First-principles data

HSE gives tetragonal Br1 Cl3 Pb1 in #107 a computed band-gap energy of 0.96 eV. HSE (25% exact exchange in Si, 33% in Ge) gives Ga-doped (10^19.5 cm⁻³) SiGe with x_Ge = 47% and a growth temperature of 900 °C an acceptor transition level relative to the VBM of 0.0318 eV. VASP (PBE+U) gives Ga22In14N36 (6 nm thick) with Sr-O defects a defect level (VBM = 0) of 0.3155 eV. an optimally tuned hybrid with spin-orbit coupling gives cubic H12 Mg4 Na1 Rb3 in #229 a computed band-gap energy of 4.80 eV.